Compound  Symmetry  Case  Theory  Largest long-lived d-shell local moment in the paramagnetic state [μ_B]  Largest instantaneous d-electron local moment [μ_B]
rubidium cobalt fluoride  P4/mmm, #123  substitutional iron on the cobalt site (Fe$_{\mathrm{Co}}$), 1 out of 6  PBEsol+DMFT  3.893  3.906